Simulation summary

Formula & Symmetry & System & Method & Remark & Result \\
\hline
monoclinic Au$_5$Pd$_5$Mg$_2$ & C2/m & - & SevenNet-l3i5 (machine-learned potential) & - & cell volume per atom 16.7 Å³/atom \\
tetragonal V$_3$Te$_2$ & I4/mmm & substitutional selenium on the tellurium site (Se$_{\mathrm{Te}}$), 1/10 substitution & HSE06+D3(BJ) & doubtful: it includes the strain energy of another functional's geometry & ΔE$_{sub}$ -0.67 eV \\
breyite (calcium metasilicate) & P$\bar{1}$ & substitutional scandium on the calcium site (ScCa) (site 1 of 3), 1/6 substitution & r2SCAN meta-GGA & - & net μ$_{spin}$ per cell 0.944 μ_B; maximum local spin moment 0.598 μ_B \\
ZnCd3Hg2S6 & P1 & - & Stillinger-Weber (force field) & - & Hill shear modulus 31.76 GPa; VRH Young's modulus 81.88 GPa; Γ-point frequency of the computational cell's topmost phonon branch 419.9 cm⁻¹; mixing enthalpy with respect to Cmc21 Cd$_2$HgS$_3$ and Cmc21 Zn$_2$HgS$_3$ 5.440 meV/atom; Voigt-Reuss-Hill Poisson ratio ν$_{VRH}$ 0.289; polycrystalline longitudinal sound velocity 4.321 km/s \\
hexagonal SnGaMg$_{14}$ & P$\bar{6}$m2 & neutral nitrogen in an interstitial position (N$_{\mathrm{i}}$), 32-site supercell, all Δμ = 0 relative to the elemental phases & MACE-MPA-0 (machine-learned potential) & - & E$_{form}$ -1.42 eV \\
tetragonal Au$_4$RhMg$_2$ & I4/mmm & neutral rhodium vacancy (VRh), 28-atom simulation cell & r2SCAN meta-GGA & - & average outward displacement of the defect's nearest neighbors -0.018 Å; largest host-atom relaxation distance 0.026 Å \\
hexagonal Co$_4$WTa(10$\bar{1}$0) surface & P6$_3$mc & 12.1 Å thick & HSE06 hybrid DFT & - & calculated E$_g$ 0.00 eV \\
monoclinic AgPdLaCa & Pm & - & r2SCAN meta-GGA & - & cell volume per atom 26.1 Å³/atom \\
tetragonal Ag$_2$SrS$_2$ & I4/mmm & - & HSE06 hybrid DFT & - & cell volume per atom 21.5 Å³/atom \\
cubic Ni$_6$BSn$_2$(1 1 1) surface & Fm$\bar{3}$m & 17.4 Å thick & r2SCAN meta-GGA & - & surface energy per unit area 1.34 J/m2 \\
NaPSe3 & C2/m & - & HSE06 hybrid DFT & - & calculated E$_g$ 2.18 eV \\
orthorhombic ordered Mg$_{0.2}$Cd$_{0.4}$Hg$_{0.4}$S(1 0 0) surface & Imm2 & 4.1 Å thick & DFT (PBEsol) & - & E$_{vac}$ − E$_{CBM}$ 4.15 eV \\